O on N's site with added H near the interface of Si3N4 on the polar faces of GaN, Si₃N₄/GaN interface 1, gallium-polar (0001) orientation of the GaN, 1.4 Å into the GaN by hybrid DFT (HSE06) (remark: one site in one model; shallow levels aren't counted; its depth differs with its charge) → stable charge with the Fermi level at the VBM of GaN 2 e, stable charge with the Fermi level at the CBM of GaN 0.00 e
oxygen vacancy with an added hydrogen atom near the interface of Al₂SiO₅ deposited on GaN(0001), 0.8 Å deep in a-Al₂SiO₅ on Ga-face GaN (0001), interface 1 by DFT (r2SCAN) (remark: one site in one model; shallow levels aren't counted; the passivant doesn't stay bonded at the defect) → stable charge with the Fermi level at the VBM of GaN 3 e, stable charge with the Fermi level at the CBM of GaN 1 e